r2SCAN on r2SCAN+rVV10 geometries predicts that a surface O atom (bonded to Si, and to Mg of the adsorbate; accepting an H bond from O; 0.2 Å below the adsorbate-free surface's top heavy atom) beside the adsorbed product of the step O-H* + O-Mg(C5H5)* → (O)2Mg* + CpH (earlier: MgCp2 binds at O-H and loses Cp as CpH) on OH-terminated amorphous SiO$_{2}$ (4.1 OH nm⁻²) (adsorbed at an areal density of 0.69/nm²) (remark: one small patch, and a learned potential made the glass; the surface is metastable, as it has a lower form; the product may have lower forms) has a Bader atomic charge q(O) in the electronic ground state of -1.59 e and a Bader charge of O with the core hole (hole charge included) of -0.87 e.